Computed values

Zn2Ga2Sn2Sb5P in C2; HSE; formation energy from the elements: -0.1 eV/atom
CaAuLi in Imm2; LAK (remark: doubtful: it includes the strain energy of another functional's geometry); formation energy from the elements: -0.6 eV/atom
Ga3Al3As2Sb4 in P3m1; GGA-PBEsol; formation energy from the elements: -0.1 eV/atom
rhombohedral Al3BN4 in R3m; MACE-MPA-0 (machine-learned potential); formation energy from the elements: -1.1 eV/atom
trigonal ZnGeTeO6 in P312; RPA@r²SCAN; formation energy from the elements: -1.5 eV/atom
SrMgYWO6 in Cm; HSE; formation energy from the elements: -2.7 eV/atom
orthorhombic W2VSi6 in Fmmm; GGA-PBEsol; formation energy from the elements: -0.5 eV/atom
rhombohedral Ta2W4Mo in R-3m; r²SCAN+SOC; formation energy from the elements: -0.1 eV/atom